Calculated properties

At the r2SCAN with HSE06 band edges level, the Mg_La defect in double perovskite La2ZnPtO6 (remark: further charges may be stable) shows a no. of unpaired electrons for defect charge 0 of 1 and a no. of unpaired electrons for defect charge -1 of 0.00.

According to r2SCAN with HSE06 band edges, cubic Bi3Al5O12 (Ia-3d, cubic) has a p-type limit of EF − EV of 0.47 eV and an n-type doping limit below the CBM of 1.88 eV.

According to r2SCAN+rVV10 with HSE06 band edges, the O_S defect in orthorhombic Rb2Pt3S4 (Fmmm, orthorhombic) (in the growth that favours it most) has a ΔEf(q = +1) with the Fermi energy at the VBM of 1.56 eV, a ΔEf(q = 0) with the Fermi energy at the VBM of 1.65 eV, a ΔEf(q = -1) with the Fermi energy at the VBM of 3.92 eV and a ΔEf(q = -2) with the Fermi energy at the VBM of 6.34 eV.

According to r2SCAN+U+rVV10, tetragonal Li2MnI4 (I-42m, tetragonal) has an E_exfol of 10.2 meV/Å², a layer exfoliation energy (ΔE_exf) of 69 meV atom⁻¹ and an ionization potential (IP) of the isolated layer of 6.81 eV.